At the DFT (r2SCAN) level, AgSn2 (Fm-3m) (+0.8% biaxial strain in the (111) plane) shows a lowest optical-branch frequency at the BZ center (negative for an imaginary mode) of 82.38 1/cm.
At the PET-OMat-S (machine-learned potential) level, Zn2Ag (P-3m1) shows a Voigt–Reuss–Hill shear modulus of 11.15 GPa, a VRH Young's modulus of 31.89 GPa, an elastic stiffness c11 of 97.11 GPa, an elastic stiffness c12 of 73.60 GPa, an elastic stiffness c13 of 49.78 GPa and an elastic stiffness c33 of 143.8 GPa.
At the DFT-PBEsol level, AlGa3SbP2N (Pmm2) shows a theoretical Vickers hardness (Hv, empirical model) of 6.556 GPa, a longitudinal wave speed cL in a polycrystal of 5.420 km/s, a transverse sound velocity vt of the polycrystalline aggregate of 3.010 km/s and a Debye temperature from elastic constants of 375.4 K.
At the PET-OMAD-S (machine-learned potential) level, InGaAsSb (Pmm2) shows a formation energy from the elements of -0.14 eV/atom.
At the r2SCAN+D3(BJ)-ATM level, ZnBe2MgSe2S2 (P2) shows a static dielectric constant ε0 of 8.0.
According to r2SCAN+D3(BJ), Zn2Cd2S3Se (Cmm2) has a calculated minimum direct band gap of 1.682 eV.
At the hybrid DFT (HSE06) level, CrV3Zr4Ge4 (C2/m) (at 15 gigapascals) shows a N(E) within ~0.4 eV of EF of 0.312 states/eV per atom.
At the DFT-PBEsol level, Ag2AuMg3 (P4/mmm) shows a mean atomic volume of 17.5 Å3/atom.
According to DFT (r2SCAN), GaSc2P (Cmcm) (biaxially strained by +0.5% in the (001) plane) has a N(E) within ~0.2 eV of EF of 0.479 states/eV per atom, an elastic strain energy of 0.434 meV/atom and a mean biaxial stress (tension positive) of 0.740 GPa.
At the evGW0@PBEsol level, CaSr3Br8 (I4/mmm) (+3% [001] uniaxial strain, lateral dimensions fixed) shows a calculated minimum direct band gap of 5.973 eV.
According to RPA@r2SCAN, LiGeN (P63mc) has a formation energy from the elements of -0.35 eV/atom.
At the PET-MAD-S 1.6 (machine-learned potential) level, TlLi2I3 (P-4m2) (at 3 gigapascals) shows a mean atomic volume of 30.1 Å3/atom.
At the DFT (LDA) level, NiRhTa (P63/mmc) (remark: doubtful) shows a N(E) within ~0.2 eV of EF of 0.416 states/eV per atom.
At the DFT (r2SCAN) level, Ag2MgSiS4 (P-42m) shows an incompressibility of 64 GPa.
At the DFT (r2SCAN) level, SnCdLi2S3Se (Cm) (remark: without LO-TO splitting) shows a highest phonon wavenumber at q = 0 (without LO–TO splitting) of 370 1/cm.
At the r2SCAN+SOC level, Nb2Ta2CN (P-3m1) shows a mean atomic volume of 13.7 Å3/atom.
At the MACE-MPA-0 (machine-learned potential) level, AlGaBP3 (P3m1) (biaxially strained by +0.75% in the (0001) plane) shows an elastic strain energy of 1.068 meV/atom and a mean biaxial stress (tension positive) of 1.274 GPa.
At the SCAN+rVV10 level, AlGaScN3 (Imm2) (-1.5% uniaxial strain parallel to [010]) shows an elastic strain energy of 2.263 meV/atom and a stress along the uniaxial loading direction (positive for tension) of -4.896 GPa.
At the r2SCAN-L level, VLiBeO4 (I-4) shows a mean atomic volume of 11.0 Å3/atom.
According to DFT (r2SCAN), TaAl (P213) (on the lattice of TaSi) has an average nearest-neighbor distance of 2.628 Å and an average Al-site bond length (13 nearest neighbors) of 2.879 Å.
At the hybrid DFT (HSE06) level, Sn2AgTi6 (P-62m) shows a calculated electronic band gap of 0.00 eV.
At the PET-MAD-S 1.6 (machine-learned potential) level, PdMo4Si5 (P4/mmm) shows a Voigt–Reuss–Hill shear modulus of 65.36 GPa, a VRH Young's modulus of 176.2 GPa, an elastic stiffness c11 of 242.6 GPa, an elastic stiffness c12 of 150.8 GPa, an elastic stiffness c13 of 175.0 GPa and an elastic stiffness c33 of 259.3 GPa.
At the DFT-PBEsol level, VAu3Se4 (P-43m) (biaxially strained by +0.75% in the (110) plane) shows an elastic strain energy of 0.525 meV/atom and a mean biaxial stress (tension positive) of 0.425 GPa.
According to DFT-PBEsol, trigonal BaSi2 (P-3m1) has an electrical resistivity at 300 K of 26.9 micro-ohm cm.
At the DFT (LDA) level, GaBa2SbO6 (Fm-3m) (remark: without LO-TO splitting) shows a highest phonon wavenumber at q = 0 (without LO–TO splitting) of 727 1/cm.
At the PBEsol+D3 level, Ag3SO4F (P-43m) (remark: doubtful: it includes the strain energy of another functional's geometry) shows a formation energy from the elements of -0.87 eV/atom.
According to DD-RSH-CAM, TiNaKF6 (P312) (biaxially strained by +2% in the (10-10) plane) has a calculated minimum direct band gap of 12.64 eV.
According to vdW-DF, AlCoMn (P4/nmm) has a N(E) within ~0.2 eV of EF of 0.862 states/eV per atom, a spin polarization near the Fermi level of -32.03 % and a largest on-site spin moment of 1.307 μB.
According to DFT (r2SCAN), BiTaNa2O6 (R3) (at 2 gigapascals) has a volume change of -1.368 %.
According to DFT (r2SCAN), MnNiSi4 (P4/mmm) has a lowest optical-branch frequency at the BZ center (negative for an imaginary mode) of 106.0 1/cm.
According to hybrid DFT (HSE06), CdLiKO2 (P3m1) has a calculated minimum direct band gap of 2.530 eV.
According to DFT (r2SCAN), CdMgS2 (Pmmn) (remark: without LO-TO splitting) has a highest phonon wavenumber at q = 0 (without LO–TO splitting) of 291 1/cm.